- MoC (molybdenum monocarbide) (space group P-6m2), vacancy-assisted Rh migration, substitutional on the Mo site, paired with V_Mo: r²SCAN (remark: this method missed its lab check) activation energy of diffusion at a fixed vacancy concentration 2.80 eV
- bare (010) surface of NiSi (space group Pnma, b < a and b < c), Al atom (bonded to 2 C, and to Si of the surface) of intact adsorbed AlHMe2, adsorbed at an areal density of 0.89/nm²: PBEsol ΔSCF on r²SCAN+rVV10 geometries (remark: not checked against measurements; the thin slab distorts; the surface is metastable, as it has a lower form; partly dissociated, with a bond stretched by over 18%; at best metastable, as a reacted form is lower) core-level Al 2p3/2 binding-energy shift (relative to Al bonded to H and 2 C in gaseous AlHMe2, after adding the adsorbate-free surface's work function) -2.50 eV
- O vacancy near the interface of monoclinic HfO2(001) on amorphous SiO2, site 0.8 Å inside monoclinic HfO2, counted from interface 2, coordinated to 2 Hf: HISS (remark: one site in one model; a lower state of another sort isn't counted; the same calculation in HSE06 missed its lab check) transition level above valence band of monoclinic HfO2 (+2/+1) 4.23 eV
- ScAl (space group Pm-3m), vacancy-assisted Re migration, substitutional on the Al site, paired with V_Al: r²SCAN Bader charge of Re (at the transition state) -2.92 e, magnetic moment of Re (at the transition state) 0 μB, relaxation volume (at the transition state) 0.4 Å³, shortest Re-Sc distance (at the transition state) 2.61 Å, shortest Re-Al distance (at the transition state) 2.65 Å
- Si–H bond cleavage in the silicon cluster model Si(SiH3)(OH)2-H by NH2O⁻ in aqueous solution, with 3 extra explicit water molecules and 1 M etchant, via an associative route: r²SCAN-D4/SMD//B3LYP-D4 (remark: this method missed its lab check; a lower path may exist) Gibbs energy barrier at 25 °C (largest rise from the reactants or any minimum reached first) 63.0 kJ/mol, log10 of the Eyring rate per bond in s⁻¹ (25 °C, 1 mol/L of etchant) 1.8
- Ga DB backed by three N atoms near the GaN(1-100)/Si3N4 interface, EF at the VBM of GaN, vs. H2 molecules, 0.6 Å into the GaN from interface 1: HSE06 (remark: one site in one model; not checked against measurements) formation energy from the H-passivated site (charge +1) -2.32 eV, formation energy from the H-passivated site (charge 0) 0.74 eV, formation energy from the H-passivated site (charge -1) 4.33 eV
- gaseous IrBr(CO)2, name: bromodicarbonyliridium: binary-encounter-Bethe (BEB) theory on G0W0 levels//ωB97X-D3(BJ) (remark: not checked against measurements) total electron-impact ionization cross section at 70 eV 16.0 Å², total electron-impact ionization cross section at 100 eV 15.7 Å², total electron-impact ionization cross section at 200 eV 12.7 Å², total electron-impact ionization cross section at 500 eV 7.63 Å², total electron-impact ionization cross section at 1000 eV 4.67 Å²
- Hf impurity in the Σ17 (410)/[001] symmetrical tilt grain boundary of fcc Cu, substituted for Cu where the boundary is most open, one solute atom per 0.79 nm² of grain boundary: r²SCAN (remark: this method missed its lab check) segregation energy from a substitutional site in bulk Cu (negative if bound) -1.56 eV
- [Co(H2PO4)3(H2O)3]⁻(aq), octahedral, quartet, ligand bound by 3 phosphoryl O, protonated at phosphoryl O ×6; ligand, in any protonation state: phosphate: ωB97M-V/SMD//B3LYP-D4 with 12 explicit outer waters total intrinsic atomic orbital charge on the outer waters 0.03 e
- nonpolar layered hexagonal Al0.67Sc0.33N with its layers held flat and hafnium substituting for 2.08% of the cations and carbon for 2.08% of the anions, fully relaxed Al31Sc16HfCN47 supercell, one special quasi-random structure: PBEsol (remark: not checked against measurements) energy relative to the wurtzite phase 42.5 meV per formula unit
- film of SiO2 on (110) Si0.75Ge0.25 fully strained to Si, Si atom (bonded to 3 O at 1.60 to 1.64 Å and 1 Si at 2.42 Å; 1.2 Å from the defect's centre; 1.8 Å into the amorphous SiO2 from the interface) at an O vacancy (charge 0; 0.6 Å into the amorphous SiO2 from the interface) in a stack: PBEsol ΔSCF on HSE06 geometries (remark: atoms' shifts narrowly missed their lab check; one small model of the interface; the frozen core made Si's shifts 12% too large in test molecules; includes this model's interface dipole) core-level Si 2p binding-energy shift (relative to the mean line inside the Si0.75Ge0.25 without the defect) 2.35 eV, initial-state part of the Si 2p shift (relative to the mean line inside the Si0.75Ge0.25 without the defect) 1.09 eV, final-state (screening) part of the Si 2p shift (relative to the mean line inside the Si0.75Ge0.25 without the defect) 1.26 eV
- gas-phase dissociative electron attachment e⁻ + TeH(hmds) → Te(hmds) + H⁻, hmds: bis(trimethylsilyl)amido: PBE0-D3(BJ)//ωB97X-D3(BJ) (remark: not checked against measurements) thermochemical threshold energy at 0 K 1.90 eV
- HfN (space group Fm-3m), Cd migration by the vacancy mechanism, on Hf's site, paired with a vacancy of Hf: PBEsol on r²SCAN geometries (remark: not checked against measurements) solute-vacancy binding energy (positive if they attract) 0.04 eV
- Sc in place of one Si atom 0.5 Å below the Si-terminated tetragonal MoSi2(112) surface, Sc relaxes off the site: rev-vdW-DF2 (remark: this method missed its lab check on pure metals) substitution energy (Sc taken from solid Sc, Si returned to solid Si) -0.81 eV, segregation energy (from the like site 4.4 Å deep, negative if this site is favored) -1.60 eV
- GeSe2 glass, one Kr atom, diffusion bottleneck in a single cell, its center 2.23 Å from the closest atom of the guest-free glass, closest contact d(Kr–Se) = 3.14 Å: r²SCAN+rVV10 (remark: not checked against measurements; a learned potential made the glass; counted from a lower form of the glass) barrier to diffusion (highest point of the easiest path through the glass, relative to the lowest site) 1.31 eV
- clean Ir(111), ordered monolayer of the carboxylic acid C3H6O2 (R-COOH → RCOO* + ½ H2, R = ethyl), molecules packed at 5.24 per nm², 1 to a cell: BEEF-vdW on rev-vdW-DF2 geometries (remark: not checked against measurements) work function of the uncoated surface 5.72 eV
- the gas-phase dissociation Ga(SMe)3 → Ga(SMe)2 + SMe: CCSD(T)//ωB97X-D3(BJ) (remark: not checked against measurements) bond dissociation energy at 0 K 3.42 eV
- α-cristobalite SiO2(101) with 4.9 single silanols per nm², reaction O-H* + Ta(OEt)5 → O-Ta(OEt)4* + EtOH (first ligand exchange), 1.63 nm² cell: HSE06-D3(BJ)//r²SCAN+rVV10 (remark: r2SCAN+rVV10 missed its lab check on barriers; the path ends above the lowest product, and the step's own rise may be far lower) overall barrier (largest rise from any state to a later one, desorption included) 1.01 eV
- rhombohedral yttrium oxyfluoride, Ca dopant on an Y site, chemical potentials referenced to the elemental phases: r²SCAN with HSE06 band edges (remark: not checked against measurements) formation energy with Fermi level in mid gap 2.12 eV, most stable charge with Fermi level in mid gap -1 e
- wurtzite zinc oxide, F–Sn defect pair (F_O–Sn_Zn), lowest-energy configuration for each charge state: HSE06 (remark: the pair may not be bound; not checked against measurements) lowest principal value of the elastic dipole (positive if it expands the crystal) (charge +3, Fermi level at the valence band top) 17.4 eV, middle principal value of the elastic dipole (positive if it expands the crystal) (charge +3, Fermi level at the valence band top) 24.2 eV, highest principal value of the elastic dipole (positive if it expands the crystal) (charge +3, Fermi level at the valence band top) 24.2 eV
- surface reaction MoOCl3_ads → MoCl3_ads + O_ads on Mo(110) with 7.1 × 10¹⁴ cm⁻² of preadsorbed CH3, slab area 1.12 × 10⁻¹⁴ cm² per cell: harmonic transition-state theory on optB88-vdW//rev-vdW-DF2 (remark: the same calculation in rev-vdW-DF2 missed its lab check on clean surfaces' barriers; the layer rearranges into a higher form than its reference, and a lower one may exist; the saddle has no imaginary mode on a rigid slab; may be too fast, as any rise to the separated fragments isn't counted; further bonds break past the saddle) log10 of the forward rate constant in s⁻¹ (200 °C) 6.6, log10 of the forward rate constant in s⁻¹ (300 °C) 7.6, log10 of the forward rate constant in s⁻¹ (400 °C) 8.3
- initially bare Rh(111), after adsorbing 5.4 Br per nm², 0.75 nm² cell: r²SCAN+rVV10 (remark: r2SCAN+rVV10's magnetism here may be an artefact) mean Bader charge (added Br bonded to 3 Rh, in an fcc hollow) -0.30 e, mean Br-Rh bond length (added Br bonded to 3 Rh, in an fcc hollow) 2.566 Å
- Co (cobalt) (space group Fm-3m), interstitial P, FM state, most stable position, P 6-fold coordinated to Co: RPBE Bader charge of P -0.27 e, Bader volume of P 11.5 Å³, magnetic moment of P 0.04 μB, change in total magnetic moment from the perfect crystal -4.3 μB
- wurtzite aluminum nitride (space group P63mc), Zn–vacancy defect pair (Zn_Al–V_N), μ_tot(q = -1) = 1 μB, μ_tot(q = -2) = 0 μB: r²SCAN (remark: a lower electronic state was found; one charge would lose its carrier to a band; such values missed their lab check) emission width at 0 K (hole capture at charge -2) 0.51 eV
- hydroxylated α-Al2O3(0001), with 15.3 bridging OH per nm², reaction O-H* + GeF4 → O-GeF3* + HF (first ligand exchange), 1.37 nm² cell: HSE06-D3(BJ)//r²SCAN+rVV10 (remark: not checked against measurements) adsorption energy before reaction (negative if bound) -1.39 eV, reaction energy (from the separated reactants to the separated products) -0.52 eV, reaction energy (from the separated reactants to the separated products, at the best site found) -0.99 eV, reaction energy (from the separated reactants to the adsorbed products, before desorption) -1.09 eV, desorption energy of the gaseous product 0.57 eV
- fluorinated monoclinic HfO2(-111), with 18.3 F per nm², one impact of a neutral 25 eV Xe atom, incident along the normal, aimed at a point 0.1 Å from the highest Hf atom, on a line that passes 0.54 Å from F 1.8 Å above the top and 0.10 Å from Hf at the top, slab at 0 K, at the moment of the greatest force on the projectile: r²SCAN molecular dynamics (remark: the total energy wasn't well conserved; one trajectory, not a mean) kinetic energy of the projectile 2.51 eV
- an α-In2Se3-type monolayer of Al2Te3, relaxed from a polar start, fourfold metal below and sixfold above: PBEsol (remark: not checked against measurements) lattice constant 4.064 Å, thickness between its outer atomic planes 6.86 Å, height of the middle anion above the metals' mean 0.441 Å, out-of-plane 2D polarization (positive upward) -11.55 pC/m, electrostatic potential step (vacuum above minus below) -1.304 V
- Co substituting for Si at the (113) twin boundary in C54 TiSi2, solute density 1.4 per nm², axis labels chosen so that a < b < c: r²SCAN (remark: not checked against measurements) segregation energy from the same sort of site in bulk TiSi2 (negative if bound) (most stable site) -2.51 eV
- aqueous reduction reaction [WOF5]⁻ + H⁺ + e⁻ ⟶ [WF5(OH)]⁻: ωB97M-V/C-PCM//B3LYP-D4 with no outer waters (remark: the same calculation in ωB97M-V/SMD missed its lab check) standard reduction potential vs SHE -0.45 V
- beta-gallium oxide, Nb dopant on a Ga site, charge +1, spin 1/2, on the Ga site with 6 O at a mean 2.00 Å, about Cs symmetry, nucleus: Ga with 4 O at 1.82 to 1.88 Å, 3.49 Å from the atom with the most spin, mean of 2 alike: HSE06 (remark: rough, as it's sensitive to the k-mesh; the isotropic part lacks core polarization) isotropic ⁶⁹Ga hyperfine coupling a 13.4 MHz, axial ⁶⁹Ga hyperfine coupling b (A∥ = a + 2b) 0.71 MHz
- clean TiN(100), surface Ti atom (bonded to 5 N, and to N of the adsorbate; level with the adsorbate-free surface's top heavy atom) beside the adsorbed product of the step SiH3(NSi2H6) → SiH3* + NSi2H6*, adsorbed at an areal density of 0.86/nm²: RPBE ΔSCF on r²SCAN+rVV10 geometries (remark: its lab check passed, but had no case like this; the program warned about the relaxation's electronic state; the product may have lower forms) core-level Ti 2p3/2 binding-energy shift (relative to the substrate's own line) 0.13 eV
- regular Si-O bond near the interface of amorphous-SiO2-supported orthorhombic Hf0.5Zr0.5O2(100), 0.6 Å into the amorphous SiO2 from interface 1, total charge 0, reaction: among the atoms of Si-O + NH3, a step that breaks Hf-O, Hf-O and N-H and forms Hf-O and O-H: HISS (remark: one path at one site in one model; a more direct path may be much lower; not checked against measurements) forward barrier 2.77 eV, reverse barrier 0.26 eV